First-principles data

r²SCAN run on Ni6Si2B [P-62m], (11-21) surface finished: r2SCAN molecular adsorption energy of H2 = -0.65 eV